{"compound": "calcium nitride chloride", "space_group": "#164", "system": "O at the N position (O_{N}), 1 in 9", "method": "SevenNet-l3i5 (machine-learned potential)", "energy of substitution [eV]": -3.6}